Calculated properties

r²SCAN predicts that Ti₂NbB₆ in No. 191 has a density of 5.34 g/cm³, an energy above competing phases of -5 meV/atom, a cohesive energy of 6.89 eV/atom and a states at Fermi level of 0.22 per eV per atom.
r2SCAN+U predicts that mullite-type YMn₂O₅ has a density of 5.28 g/cm³ and an energy above competing phases of -49 meV/atom.
GGA-PBE gives Rb₂Au₃In in No. 51 a density of 8.01 g/cm³, an energy above competing phases of -35 meV/atom, a cohesive energy of 2.49 eV/atom and a states at Fermi level of 0.122 per eV per atom.
r2SCAN+D4 gives CN2S2Cl2 in C2/m a density of 1.89 g/cm³.
r2SCAN+rVV10 gives SbF3 in R3m a density of 4.69 g/cm³ and a cohesive energy of 3.87 eV/atom. Experimentally, SbF3 (Ama2) has a density of 4.38 g/cm³ (288 to 298 K) and a cohesive energy of 352 kcal/mol (298 K).
r2SCAN+rVV10 gives antifluorite Li₂Te a density of 3.45 g/cm³, an energy above competing phases of -243 meV/atom and a cohesive energy of 3.09 eV/atom. In experiments on Li2Te (Fm-3m), the density is 3.39 g/cm³ (fluorite, X-ray) and the cohesive energy is 2.97 eV per atom (heats of formation).
r²SCAN gives LuNpF₆ in No. 31 a density of 8.39 g/cm³, an energy above competing phases of 33 meV/atom and a cohesive energy of 6.02 eV/atom.
r2SCAN+rVV10 gives RbFeSe2 in I-42d a density of 4.22 g/cm³, an energy above competing phases of 89 meV/atom and a cohesive energy of 3.63 eV/atom.
r²SCAN gives VCoB₅ in No. 164 a density of 4.99 g/cm³, an energy above competing phases of 236 meV/atom, a cohesive energy of 5.96 eV/atom and a states at Fermi level of 0.42 per eV per atom.
GGA-PBE predicts that CaCo₄ in No. 139 has a density of 6.09 g/cm³, a cohesive energy of 4.25 eV/atom and a states at Fermi level of 0.70 per eV per atom.
r2SCAN+rVV10 gives KGeBr3 in I4/mcm a density of 3.74 g/cm³, an energy above competing phases of 31 meV/atom and a cohesive energy of 3.02 eV/atom.
r²SCAN predicts that Be₄BAs in No. 141 has a density of 3.29 g/cm³, an energy above competing phases of 69 meV/atom, a cohesive energy of 4.07 eV/atom and a states at Fermi level of 0.03 per eV per atom.